DFT results

- AgAuO<sub>2</sub> in Pmna: DFT-HSE06 theoretical least direct gap 1.98 eV, theoretical band gap with spin-orbit coupling 1.59 eV, theoretical least direct gap with spin-orbit coupling 1.98 eV
- Hf<sub>2</sub>O<sub>7</sub>Y<sub>2</sub> pyrochlore: DFT-HSE06 theoretical least direct gap 4.80 eV, theoretical band gap with spin-orbit coupling 4.72 eV, theoretical least direct gap with spin-orbit coupling 4.72 eV
- MnNa<sub>3</sub>Se<sub>6</sub>V<sub>2</sub> in C2/m: DFT-HSE06 theoretical least direct gap 0.59 eV
- K2CuBr2Cl2 in Cmmm: DFT-HSE06 theoretical least direct gap 2.56 eV